MACE-MPA-0 (machine-learned potential) run on La4Ni4As2SbP (space group Imm2) (remark: doubtful: the cell and its end members may not have kept one structure) finished: formation energy referenced to the P-6m2 phases of La2Ni2AsP and La2Ni2AsSb = -6.262 meV per atom